DFT results

| crystal | space group | case | functional | remark | result |
|---|---|---|---|---|---|
| PdAsSe | Immm | at 20 GPa | r2SCAN+rVV10 | - | average DOS within approximately ±0.2 eV of the Fermi level 0.419 states/eV per atom |
| TiCoGa5 | P4/mmm | +2% uniaxial strain along [001] | PBE | - | average DOS within approximately ±0.2 eV of the Fermi level 0.412 states/eV per atom; strain energy per atom 2.421 meV atom⁻¹; uniaxial stress (+ tensile, − compressive) 2.674 GPa |
| NiAl$_{2}$ | #164 | (0001)-plane biaxial strain: +1.5% | MS2 | - | average DOS within approximately ±0.2 eV of the Fermi level 0.408 states/eV per atom; strain energy per atom 4.827 meV atom⁻¹; direction-averaged in-plane stress σ$_{ip}$ (positive for tension) 3.632 GPa |
| BaCaNb$_{2}$O$_{6}$ | #123 | ε_[100] = +0.75%, uniaxial | AM05 | doubtful | average DOS within approximately ±0.2 eV of the Fermi level 0.241 states/eV per atom |
| Ga | Cmce | -1% uniaxial strain along [010] | LDA | - | average DOS within approximately ±0.2 eV of the Fermi level 0.224 states/eV per atom; ⟨v$_{F}$⟩ 7.924 10⁵ m/s; strain energy per atom 0.792 meV atom⁻¹; uniaxial stress (+ tensile, − compressive) -1.092 GPa |
| SnPt$_{3}$S$_{4}$ | #47 | - | LDA (VWN) | - | average DOS within approximately ±0.2 eV of the Fermi level 0.186 states/eV per atom |
| CuAl$_{2}$ (copper dialuminide) | #164 | constrained to the NiAl$_{2}$ lattice | PBEsol | - | average DOS within approximately ±0.2 eV of the Fermi level 0.258 states/eV per atom; ⟨v$_{F}$⟩ 9.405 10⁵ m/s |
| γ-titanium aluminide | #123 | - | AM05 | - | average DOS within approximately ±0.2 eV of the Fermi level 0.930 states/eV per atom; ⟨v$_{F}$⟩ 3.620 10⁵ m/s |
| Zr$_{2}$TiMoN$_{4}$ | #119 | (001)-plane biaxial strain: -2% | PBEsol | - | average DOS within approximately ±0.2 eV of the Fermi level 0.524 states/eV per atom; strain energy per atom 19.86 meV atom⁻¹; direction-averaged in-plane stress σ$_{ip}$ (positive for tension) -15.62 GPa |
| Zn$_{5}$Sn | #155 | - | LDA | - | average DOS within approximately ±0.2 eV of the Fermi level 0.266 states/eV per atom |
| TiPtNi2Si4 | Pm | +1.6% biaxial strain in the (001) plane, other dimensions held | r²SCAN | - | average DOS within approximately ±0.2 eV of the Fermi level 0.317 states/eV per atom |
| W$_{2}$AuAl$_{5}$ | #123 | (001)-plane biaxial strain: +0.5% | PBE | doubtful | average DOS within approximately ±0.2 eV of the Fermi level 0.203 states/eV per atom |